Computed values

reaction RuO4* → RuO3* + O* on Al-terminated RuAl(100) precovered with 4.7 C2H5 per nm², surface cell area 1.07 nm²; r²SCAN+rVV10//rev-vdW-DF2 (remark: the same calculation in rev-vdW-DF2 missed its lab check on clean surfaces' barriers; the layer rearranges into a higher form than its reference, and a lower one may exist; only an estimate, as no saddle converged); activation barrier from the adsorbed reactant 0.30 eV; energy of the transition state relative to the gas-phase reactant -6.63 eV; energy of the transition state less that on the clean surface, both relative to the gas 0.88 eV